{"formula": "indium gallium zinc oxide", "sg": "R3m", "case": "W_Ga center", "xc": "DD-RSH-CAM", "ZPL position for hole capture by a center of charge +2 [eV]": 2.96, "dFC (hole capture, initial charge state +2) [eV]": 1.10, "mean phonon energy Eph for capture of a hole by the +2 charge state [meV]": 87, "S (Huang–Rhys, lower bound) for h⁺ capture at q = +2": 12.6, "classical hole capture barrier from the configuration coordinate diagram (initial charge +2) [eV]": 0.79, "photoluminescence peak energy for radiative recombination of a valence-band hole with the defect in charge state +2 [eV]": 1.87}